Computed values

MoReS2Te2 (P-6m2, hexagonal) (under 3 GPa pressure) was studied in LDA, where its DOS within ~0.2 eV of E_F equals 0.416 states/eV per atom.